{"formula": "Ge5Ir3Y2", "sg": "No. 99", "xc": "DFT-r2SCAN", "heat of formation [eV atom⁻¹]": -0.66}
{"formula": "AgPt2Sr2", "sg": "No. 71", "xc": "DFT-r2SCAN", "heat of formation [eV atom⁻¹]": -0.75}
{"formula": "LaMg5Sb9Se9S11", "sg": "P1", "xc": "DFT-r2SCAN", "heat of formation [eV atom⁻¹]": -0.82}
{"formula": "CuPdO2", "sg": "I41/amd", "xc": "r2SCAN+U", "heat of formation [eV atom⁻¹]": -0.74}
{"formula": "MoS2Se2W", "sg": "No. 6", "xc": "r2SCAN+rVV10", "heat of formation [eV atom⁻¹]": -0.81}
{"formula": "GaGeO3", "sg": "P-31m", "xc": "DFT-r2SCAN", "heat of formation [eV atom⁻¹]": -1.80}
{"formula": "Na2PdSe2", "sg": "No. 36", "xc": "vdW-DF-cx", "heat of formation [eV atom⁻¹]": -0.80}
{"formula": "AlGa4InRu2", "sg": "No. 58", "xc": "DFT-r2SCAN", "heat of formation [eV atom⁻¹]": -0.35}
{"formula": "Tm3As2S3", "sg": "I4/mmm", "xc": "r2SCAN+rVV10", "heat of formation [eV atom⁻¹]": -1.96}
{"formula": "AgCdPd2", "sg": "No. 139", "xc": "DFT-r2SCAN", "heat of formation [eV atom⁻¹]": -0.30}
{"formula": "Nb8O7Tc4V2", "sg": "No. 123", "xc": "DFT-r2SCAN", "heat of formation [eV atom⁻¹]": -1.58}
{"formula": "BeBrI", "sg": "No. 33", "xc": "HSE06+D3", "heat of formation [eV atom⁻¹]": -0.83}